formula	space group	system	theory	remark	result	experiment
Li5Ti8O16	P1	-	r²SCAN, for the best-conducting or the mean polarisation	above a zero of ε1 at 1.05 eV that is too damped to count	lowest plasmon resonance energy (max-conductivity or avg. polarization) 10.34 eV	-
chalcopyrite CuInS2	I-42d	temperature: 300, mass of: In, mass: 63.5	Boltzmann equation in r²SCAN, with In's mass set to 63.5	-	share of κ_lat due to interband phonon tunnelling at room temperature (r2SCAN, Boltzmann equation, mass substitution on one element) 2.05 %; four-phonon scattering fraction for heat-carrying modes at room temperature from the Boltzmann transport equation with r2SCAN and an altered atomic mass for one element 19.4 %; phonon mean free path at 50% cumulative lattice thermal conductivity at room temperature (BTE, r2SCAN, one element's mass changed) 166.0 nm; BTE-calculated LTC along the a axis at room temperature using r2SCAN with one element assigned a different mass 7.25 W/(m K); b-axis lattice thermal conductivity at room temperature (BTE, r2SCAN) with the atomic mass of one element changed 7.25 W/(m K); c-axis lattice thermal conductivity at room temperature from the Boltzmann transport equation in r2SCAN with the atomic mass of one element altered 7.69 W/(m K)	-
Mn2VO5	Pnma	-	r²SCAN, Reuss's bound at 300 K	-	r2SCAN Reuss-averaged bulk modulus at room temperature 116.8 GPa	-
Sr3Y2Ge3O12 garnet	-	(100) slab	r2SCAN	may be polar	surface energy per unit area 1.54 J/m²	-
MnCoGa2	P4/mmm	(101) slab	r2SCAN	-	work function Φ 4.26 eV	-
Cd5OS4	I-4m2	-	HSE06	-	computed minimum direct energy gap 1.80 eV	-
Nd2Mn3CuGe4	P-4m2	-	r2SCAN	-	volume per atom 18.6 Å3/atom	-
Fe5B2	Cmmm	-	r²SCAN+rVV10	-	ρ 7.40 g/cm^3; ΔE vs. competing phases 25 meV per atom; cohesion energy 5.51 eV per atom; DOS at E_F 0.36 per eV per atom	-
Zr2ZnIn3	Cmmm	-	r²SCAN+rVV10	-	volume per atom 20.6 Å3/atom	-
Ga4Al2O9	C2/m	-	r²SCAN with independent particles and HSE06's gap, at long wavelengths	-	static birefringence Δn (IPA) 0.018; n(0) (IPA) 1.80	-
MnFeO3	Ibca	-	r²SCAN+U	-	rigidity modulus 81 GPa; Young's modulus E 212 GPa	-
Ba3Y4O9	R3	-	HSE06, of the electrons alone, at long wavelengths	-	n_max − n_min 0.010; refr. index 1.922	-
Ti8N5	P-4m2	-	r2SCAN	-	current spin polarisation (positive for majority spin) 0.00 %; minimum plasma energy ħω_p over all directions 2.81 eV; ω_p (maximum over directions) 2.87 eV; electron mean free path–resistivity product λρ_0 20.2 10⁻¹⁶ Ω m²; best-axis ρλ product 19.9 10⁻¹⁶ Ω m²; ρ × λ (worst-case axis) 20.7 10⁻¹⁶ Ω m²	-
wurtzite ZnTe	P6_3mc	-	r²SCAN+rVV10	-	min ω_opt(Γ) 41 cm-1; ω_max(Γ) with LO–TO splitting 209 cm-1; inverse effective dielectric constant (1/ε_∞ − 1/ε_0) 0.0307	-
Th4B2C5	C2/m	-	r2SCAN	-	ρ 9.71 g/cm^3; ΔE vs. competing phases -5 meV per atom; cohesion energy 7.26 eV per atom; DOS at E_F 0.18 per eV per atom	-
Li2Ca2Cu15	R-3m	-	r2SCAN	-	magnetization M 0.00 μB per atom	-
chalcopyrite CuGaS2	-	-	r2SCAN	-	computed Kane energy at the minimum direct band gap 1.57 eV	-
Ti3MoGa2	P-3m1	(01-12) slab	PBEsol	-	surface energy per unit area 2.26 J/m²	-
LiSrTa2O6F	Imma	(101) slab	r2SCAN	may be polar	surface energy per unit area 1.26 J/m²	-
ε-TiO	-	(10-11) slab	r2SCAN	-	work function Φ 3.46 eV	TiO (phase not stated): work function 4.7 eV (photoemission spectroscopy)
PbY2Te4	P2/m	(001) slab	r²SCAN+rVV10	-	surface energy per unit area 0.30 J/m²	-
NaCu4Se3	P4/mmm	-	r2SCAN	-	volume per atom 18.2 Å3/atom	-
Li4Zn(PO4)2	P21/c	-	r²SCAN+U	-	bulk modulus B 65 GPa	-
Ba2Au17	R-3m	element: Ba	a learned potential, harmonic, on a structure that the potential relaxed and DFT didn't	-	lowest Γ-point optical phonon frequency from a machine-learned potential (negative if imaginary) 30 cm-1; ω_max(Γ) (MLIP, no LO-TO splitting) 183 cm-1; MLIP-predicted frequency of the softest cell-doubling mode (negative for an unstable mode) 23 cm-1; frequency of the most unstable phonon mode with a machine-learned interatomic potential (negative, or 0 if all modes are stable) 0 cm-1; upper limit of the phonon spectrum predicted by an ML potential 195 cm-1; mean phonon frequency ⟨ω⟩ (MLIP) 89 cm-1	-